formula	space group	system	functional	nearest-neighbour Sb–P distance, charge state -1 [Å]	Sb off-site displacement, q = -1 [Å]	nearest-neighbour Sb–P distance, charge state -2 [Å]	Sb off-site displacement, q = -2 [Å]
InAlP2	P-4m2	Sb on In's site	DD-RSH-CAM	2.57	0.72	2.57	0.83